First-principles data

Within r2SCAN+rVV10, BiSeTe (P-1, No. 2) is found to have a volume per atom of 32.4 Å³ per atom.
AlAs₂₄BMg₁₅P₈Si₁₅ (P1, No. 1) was studied in r2SCANh, where its volume per atom equals 22.3 Å³ per atom.